- AlSiP (#156): DFT-r2SCAN 3p-projected electron count per Al site in the occupied bands 1.8, 3p-projected electron count per Si site in the occupied bands 2.8, centroid of the occupied Si 3p PDOS (E_VBM = 0) -3.16 eV, 3p-projected electron count per P site in the occupied bands 3.9, centroid of the occupied P 3p PDOS (E_VBM = 0) -3.17 eV
- GaZn2Pt8 (#12): DFT-r2SCAN 4p-projected electron count per Ga site in the occupied bands 2.3, mean energy of the filled gallium 4p states measured from the Fermi level -4.84 eV
- SrPt2Zn5 (Immm): DFT-r2SCAN 5d-projected electron count per Pt site in the occupied bands 9.4, mean energy of the filled platinum 5d states measured from the Fermi level -3.41 eV, 3d-projected electron count per Zn site in the occupied bands 10, mean energy of the filled zinc 3d states measured from the Fermi level -7.36 eV
- L12 TaRh3 (Pm-3m): DFT-r2SCAN 5d-projected electron count per Ta site in the occupied bands 3.7, mean energy of the filled tantalum 5d states measured from the Fermi level -3.35 eV, 4d-projected electron count per Rh site in the occupied bands 8.2, mean energy of the filled rhodium 4d states measured from the Fermi level -3.08 eV
- Cu2CeGe2 (#139): DFT-r2SCAN 4s-projected electron count per Ge site in the occupied bands 1.4, mean energy of the filled germanium 4s states measured from the Fermi level -9.10 eV, 4p-projected electron count per Ge site in the occupied bands 3.1, mean energy of the filled germanium 4p states measured from the Fermi level -3.25 eV
- LaPdP (P63/mmc): DFT-r2SCAN 5d-projected electron count per La site in the occupied bands 2.0, mean energy of the filled lanthanum 5d states measured from the Fermi level -3.28 eV, 4f-projected electron count per La site in the occupied bands 0.2, mean energy of the filled lanthanum 4f states measured from the Fermi level -2.37 eV, 4d-projected electron count per Pd site in the occupied bands 9.2, mean energy of the filled palladium 4d states measured from the Fermi level -3.79 eV
- Ag2Nb2P6O21 (#176): DFT-r2SCAN 2p-projected electron count per O site in the occupied bands 4.8, centroid of the occupied O 2p PDOS (E_VBM = 0) -4.76 eV
- CuAg5Cl8 (#82): r²SCAN+U+rVV10 4d-projected electron count per Ag site in the occupied bands 9.8, mean energy of the filled silver 4d states measured from the Fermi level -2.41 eV, 3d-projected electron count per Cu site in the occupied bands 9.4, mean energy of the filled copper 3d states measured from the Fermi level -4.12 eV, 3p-projected electron count per Cl site in the occupied bands 5.5, mean energy of the filled chlorine 3p states measured from the Fermi level -3.17 eV